With r2SCAN, we obtain for La<sub>2</sub>PdCuZn<sub>4</sub> (space group Amm2) a zz component of the Pd electric-field-gradient tensor in its principal axis system of 19.1 ×10²¹ V/m², an EFG asymmetry parameter η at the Pd site of 0.06, a magnitude of e²qQ/h at the Pd site of 305 MHz, a highest ν<sub>NQR</sub>(Pd) of 91.4 MHz, a zz component of the Cu electric-field-gradient tensor in its principal axis system of 7.66 ×10²¹ V/m² and an EFG asymmetry parameter η at the Cu site of 0.07.
With r2SCAN, we obtain for MgSO3 (space group Pnma) a zz component of the Mg electric-field-gradient tensor in its principal axis system of -1.40 ×10²¹ V/m², an EFG asymmetry parameter η at the Mg site of 0.76, a magnitude of e²qQ/h at the Mg site of 6.75 MHz, a highest ν<sub>NQR</sub>(Mg) of 1.86 MHz, a zz component of the S electric-field-gradient tensor in its principal axis system of -19.1 ×10²¹ V/m² and an EFG asymmetry parameter η at the S site of 0.14.
Calculations on luzonite-type In<sub>0.25</sub>Ga<sub>0.75</sub>P with r2SCAN yield a zz component of the In electric-field-gradient tensor in its principal axis system of 0.00 ×10²¹ V/m², a zz component of the Ga electric-field-gradient tensor in its principal axis system of -1.47 ×10²¹ V/m², an EFG asymmetry parameter η at the Ga site of 0.00, a magnitude of e²qQ/h at the Ga site of 6.09 MHz, a highest ν<sub>NQR</sub>(Ga) of 3.05 MHz and a zz component of the P electric-field-gradient tensor in its principal axis system of -1.37 ×10²¹ V/m².
With r²SCAN+rVV10, we obtain for gold(II) fluoride (space group Cmce) a zz component of the F electric-field-gradient tensor in its principal axis system of 18.5 ×10²¹ V/m² and an EFG asymmetry parameter η at the F site of 0.32.
Calculations on NiCo<sub>2</sub>PdTe<sub>6</sub> (space group R3) with r2SCAN yield a zz component of the Ni electric-field-gradient tensor in its principal axis system of 0.23 ×10²¹ V/m², an EFG asymmetry parameter η at the Ni site of 0.00, a magnitude of e²qQ/h at the Ni site of 0.906 MHz, a highest ν<sub>NQR</sub>(Ni) of 0.453 MHz, a zz component of the Pd electric-field-gradient tensor in its principal axis system of 0.98 ×10²¹ V/m² and an EFG asymmetry parameter η at the Pd site of 0.00.
Calculations on SrMn<sub>2</sub>Pt<sub>3</sub> (space group P6/mmm) with r2SCAN yield a zz component of the Sr electric-field-gradient tensor in its principal axis system of 1.08 ×10²¹ V/m², an EFG asymmetry parameter η at the Sr site of 0.00, a magnitude of e²qQ/h at the Sr site of 7.99 MHz, a highest ν<sub>NQR</sub>(Sr) of 1.33 MHz, a zz component of the Mn electric-field-gradient tensor in its principal axis system of -7.23 ×10²¹ V/m² and an EFG asymmetry parameter η at the Mn site of 0.00.
With r2SCAN, we obtain for Ti4SnSb (space group I4mm) a zz component of the Sn electric-field-gradient tensor in its principal axis system of -2.43 ×10²¹ V/m², an EFG asymmetry parameter η at the Sn site of 0.23, a zz component of the Sb electric-field-gradient tensor in its principal axis system of -1.35 ×10²¹ V/m², an EFG asymmetry parameter η at the Sb site of 0.34, a magnitude of e²qQ/h at the Sb site of 17.7 MHz and a highest ν<sub>NQR</sub>(Sb) of 5.19 MHz.
With r2SCAN, we obtain for HfTcSn (space group I4/mmm) a zz component of the Hf electric-field-gradient tensor in its principal axis system of -9.23 ×10²¹ V/m², an EFG asymmetry parameter η at the Hf site of 0.00, a magnitude of e²qQ/h at the Hf site of 752 MHz, a highest ν<sub>NQR</sub>(Hf) of 161 MHz, a zz component of the Tc electric-field-gradient tensor in its principal axis system of 8.27 ×10²¹ V/m² and an EFG asymmetry parameter η at the Tc site of 0.94.